According to HSEsol, a (112̄0) slab of GaInNAs (about 7 Å thick (on the ordered crystal's own axes), with Sb for the outermost As) has a computed energy gap of 0.44 eV. At the PBEsol level, a CuPt-ordered Ga₂PAs(112̄0) slab in R3m, rhombohedral (3.9 Å film) shows a CBM depth below vacuum of 3.76 eV. At the PBEsol level, ZrNbN₂ in P6̄m2, hexagonal shows a density of states N(E) averaged over approximately E_F ± 0.2 eV of 0.377 states/eV per atom and an average Fermi velocity of 4.322 10⁵ m/s. According to LDA, Se at the As position (next to 1 Be and 3 Ge) in BeGeAs₂ in R3m, rhombohedral (1 in 14) has a lattice constant a of 3.805 angstrom, a c lattice constant of 18.48 angstrom, a ⟨d⟩ from the doped site to its 4 NNs of 2.481 angstrom and a relative change in volume per atom of 0.764 %. According to PBE, a (001) slab of Ti (about 12 Å thick, with Sb for the outermost Ti) has a mean NN distance of 2.902 angstrom, a z_max − z_min of the atomic positions of 10.71 angstrom and a shortest interatomic distance between a substituted site and the remainder of the film of 3.060 angstrom. According to r²SCAN0, Nb at the Sn position in PtSnS₂Se₂ in P3m1, trigonal (1 in 4) (remark: doubtful) has a total spin magnetic moment of the cell of 0.000 Bohr magnetons and a maximum local spin moment of 0.000 Bohr magnetons. According to PBEsol, the (010) surface of CdHg2Te3 in Imm2 (6.9 Å film) has a mean NN distance of 2.770 angstrom, a geometric slab thickness excluding atomic radii of 4.944 angstrom and a shortest interatomic distance d_min of 2.756 angstrom. According to PBE+D3(BJ), Ge substituting for Ga in β-GaSe in P63/mmc (under -0.8% of biaxial strain in the (0001) plane, 1 in 16) (remark: doubtful: the moment doesn't fit the electron count, so bands are partly filled on this k-mesh) has a total spin magnetic moment of the cell of 0.556 Bohr magnetons and a maximum local spin moment of 0.066 Bohr magnetons. At the PBEsol level, a neutral Ca vacancy in CaF2 in Fm-3m (48-atom cell) shows a total spin magnetic moment of the cell of 2 Bohr magnetons and a maximum local spin moment of 0.148 Bohr magnetons. According to PBE, InAl2AsSb2 in P3m1 has a cell volume per atom of 29.9 Å³ per atom. At the PBEsol level, a neutral In vacancy (site 1 of 2) in ZnIn2Te4 in I-4 (35-atom cell) shows an average outward displacement of the defect's nearest neighbors of -0.485 angstrom and a maximum atomic displacement in the host lattice of 0.508 angstrom. At the PET-OMat-S+D3(BJ) (machine-learned potential) level, the neutral As vacancy in B₆As in R3̄m, rhombohedral (28-atom cell, As-rich) shows a formation energy of 5.57 eV.